Computed values

gaseous HfCl3(OSiMe3) (name: trichloro(trimethylsiloxo)hafnium) was studied in PBE0-D3(BJ)//ωB97X-D3(BJ) (remark: not checked against measurements), where its VIE equals 10.23 eV, its adiabatic IP equals 9.44 eV, its adiabatic electron affinity (EA_a) equals 0.66 eV and its vertical detachment energy of the anion equals 2.16 eV.

gaseous CHBr2 (name: dibromomethyl radical) was studied in CCSD(T)//ωB97X-D3(BJ) (remark: not checked against measurements), where its VIE equals 8.27 eV, its E(neutral) − E(anion) with both at the neutral equilibrium geometry equals 0.63 eV, its adiabatic electron affinity (EA_a) equals 1.73 eV and its vertical detachment energy of the anion equals 2.71 eV.

Within B2GP-PLYP-D3(BJ)//ωB97X-D3(BJ), gaseous PH2(NHtBu) (name: (tert-butylamino)phosphine) (remark: not checked against measurements) is found to have a VIE of 8.95 eV and an adiabatic IP of 7.80 eV.

Within CCSD(T)//ωB97X-D3(BJ), gaseous Sb(NH2)2 (name: diamidoantimony) (remark: not checked against measurements) is found to have a VIE of 6.86 eV, an adiabatic IP of 6.42 eV, an E(neutral) − E(anion) with both at the neutral equilibrium geometry of 0.39 eV, an adiabatic electron affinity (EA_a) of 0.96 eV and a vertical detachment energy of the anion of 1.14 eV.

Within PBE0-D3(BJ)//ωB97X-D3(BJ), gaseous RuO2I2 (name: diiododioxoruthenium) (remark: not checked against measurements; the double hybrid and the other functionals disagree) is found to have a VIE of 9.36 eV.

Within r2SCAN-D4//ωB97X-D3(BJ), gaseous Ge(CH2tBu)Cl3 (name: trichloro(neopentyl)germane) (remark: not checked against measurements) is found to have a VIE of 9.96 eV, an adiabatic electron affinity (EA_a) of 1.39 eV and a vertical detachment energy of the anion of 3.05 eV.

Within r2SCAN-D4//ωB97X-D3(BJ), gaseous MoMe(CO)2 (name: dicarbonyl(methyl)molybdenum) (remark: not checked against measurements) is found to have a VIE of 7.50 eV, an adiabatic IP of 7.29 eV and an E(neutral) − E(anion) with both at the neutral equilibrium geometry of 1.22 eV.

Within ωB97M-V//ωB97X-D3(BJ), gaseous Rh(NH2)2 (name: diamidorhodium) (remark: not checked against measurements; spin-contaminated) is found to have a VIE of 7.97 eV.

Within r2SCAN-D4//ωB97X-D3(BJ), gaseous Ru(OMe) (name: methoxoruthenium) (remark: not checked against measurements) is found to have a VIE of 7.34 eV and an adiabatic IP of 7.25 eV.

Within ωB97M-V//ωB97X-D3(BJ), gaseous CdMe2 (name: dimethylcadmium) (remark: may be wrong, to judge by measurements) is found to have a VIE of 9.12 eV.

gaseous SiCl3(Me-amd) (name: trichloro(N,N'-dimethylacetamidinato)silane) was studied in ωB97M-V//ωB97X-D3(BJ) (remark: not checked against measurements), where its VIE equals 8.91 eV, its adiabatic IP equals 8.48 eV, its adiabatic electron affinity (EA_a) equals 0.30 eV and its vertical detachment energy of the anion equals 1.75 eV.

Within PBE0-D3(BJ)//ωB97X-D3(BJ), gaseous ZnEt(CF3) (name: ethyl(trifluoromethyl)zinc) is found to have a VIE of 9.63 eV.